Calculated properties

[B2GP-PLYP-D3(BJ)//ωB97X-D3(BJ)] F⁻ + SCl⁺ ion-pair channel of gas-phase SFCl under electron impact (remark: not checked against measurements): thermochemical threshold energy at 0 K = 9.57 eV
[r2SCAN] Al3Pd2 (P-3m1, No. 164), complex of one Al atom on an Pd site and one Pd vacancy (remark: not checked against measurements; a lower path may exist): migration volume (along c) = 8.5 Å³, Vineyard attempt frequency (along c) = 14 THz, magnitude of the saddle's imaginary frequency (along c) = 3.6 THz
[LAK + Boltzmann transport with a constant relaxation time] gamma-N3Nb4, r2SCAN structure (remark: the same calculation in r2SCAN missed its lab check on Hall coefficients for a constant mean free path; a component's sign depends on the scattering that is assumed): ordinary weak-field Hall coefficient at 295 K (negative if electron-like) (field along a) = 0.247 ×10⁻¹⁰ m³/C, ordinary weak-field Hall coefficient at 295 K (negative if electron-like) (field along c) = -0.752 ×10⁻¹⁰ m³/C, ordinary weak-field Hall coefficient at 295 K (negative if electron-like) (averaged over directions) = -0.086 ×10⁻¹⁰ m³/C
[HSE06] MgZn2-type Al2Hf, r2SCAN structure: product ρλ of resistivity and mean free path (constant mean free path, along a) = 42.0 ×10⁻¹⁶ Ω m², product ρλ of resistivity and mean free path (constant mean free path, along c) = 38.5 ×10⁻¹⁶ Ω m², product ρλ of resistivity and mean free path (constant mean free path, from the conductivity's mean over directions) = 40.7 ×10⁻¹⁶ Ω m²
[r2SCAN on HSE06 geometries] quartz-type GeO2, substitutional B impurity at the Ge site (B_{Ge}), charge 0, spin 1/2, about C1 symmetry, nucleus: Ge with 4 O at 1.74 Å, 4.43 Å from the atom with the most spin: quadrupole coupling eQVzz/h of ⁷³Ge = 8.25 MHz, net spin on the atom (in its Voronoi cell) = 0.000 electrons
[r2SCAN-D4//ωB97X-D3(BJ)] the gas-phase dissociative ionization e⁻ + SiCl3(acac) → SiCl2(acac)⁺ + Cl + 2 e⁻, acac: acetylacetonato (remark: not checked against measurements): thermochemical threshold energy at 0 K = 8.93 eV
[PBEsol] monoclinic (P21/c) Hf0.75Zr0.25O2 with Ba on 3.12% of the cation sites and compensating vacancies on 1.56% of the O sites, stress-free, one quasi-random Hf23Zr8BaO63 cell (remark: not checked against measurements): shortest edge of the pseudocubic cell = 5.106 Å, middle edge of the pseudocubic cell = 5.212 Å, longest edge of the pseudocubic cell = 5.283 Å
[DD-PBE0] F on O's site in amorphous InGaZnO4 (cooled at 3 K/ps), at an O site originally bonded to In at 2.06 Å, In at 2.09 Å, In at 2.10 Å (remark: a learned potential made the glass; not checked against measurements; one site in one model): transition level below conduction band (+1/-1) = 0.08 eV